Calculated properties

According to MS2, CsKTe3 (Cmc2_1, #36) has an electron band mass of 0.45 m0.
At the r²SCAN+rVV10 level, TlCdF2Br (P4mm) (remark: doubtful) shows an electron band mass of 0.75 m0.
According to PBEsol, F6K2LiRh (Fm-3m, #225) has an electron band mass of 2.66 m0.
According to HSE06, PtSe8Sn2Zr (C2, #5) has an electron band mass of 0.65 m0.
According to SOGGA11, SSe3SnZn2 (Cm, #8) has an electron band mass of 0.24 m0.
At the r²SCAN+rVV10 level, AsBiO5Pb (P-1, #2) shows an electron band mass of 0.57 m0.
At the HSE06+D3(BJ) level, ordered W0.4Mo0.6Se2 (Cm, #8) (remark: doubtful) shows an electron band mass of 0.56 m0.
At the rVV10 level, a 2D sheet of PtS6SnZr (Cm, #8) (2 layers thick) shows an electron band mass of 1.56 m0.
At the r²SCAN+SOC level, ordered CuCNSe0.5S0.5 (Pm, #6) shows an electron band mass of 0.50 m0.
At the r2SCAN level, AsRhTe (Pca2_1, #29) shows an electron band mass of 1.19 m0.
According to PBEsol, AlAuTe2 (I-42d, #122) (remark: doubtful: the gap is so narrow that the bands may be inverted) has an electron band mass of 0.03 m0.
According to PBEsol, AgAu2CuGa4O8 (C2/m, #12) has an electron band mass of 0.79 m0.
At the r2SCAN level, CsRbI2Cl12 (R-3m) (remark: doubtful) shows an electron band mass of 0.72 m0.
At the r2SCAN level, ordered Ga0.8Al0.2As (Cm, #8) shows an electron band mass of 0.07 m0.
According to HSEsol, Na2S4SnZn (I-42m, #121) has an electron band mass of 0.27 m0.
According to PBEsol, ordered CuAlS0.5Te1.5 (C2, #5) has an electron band mass of 0.16 m0.
According to r2SCAN, ordered Cs0.75K0.25AcCl4 (R-3m, #166) has an electron band mass of 1.04 m0.
According to r²SCAN+D4+SOC, ordered Cs0.5Rb0.5SbS2 (C2, #5) has an electron band mass of 0.82 m0.
At the HSE06 level, Cu4O4S3SeY4 (I4mm, #107) shows an electron band mass of 0.33 m0.
According to r²SCAN+SOC, BeSeTe2Zn2 (P3m1, #156) has an electron band mass of 0.15 m0.
At the AM05 level, BaBrI (P-62m) shows an electron band mass of 0.55 m0.
At the PBEsol level, ordered Mg0.5Cd0.5S0.5Se0.5 (Cm, #8) shows an electron band mass of 0.17 m0.
According to r2SCAN, ordered BaMgSi0.75Ge0.25 (Pm, #6) (remark: doubtful: the gap is so narrow that the bands may be inverted) has an electron band mass of 3.76 m0.
At the GLLB-SC level, Ga2SiSe (I-42d) shows an electron band mass of 0.20 m0.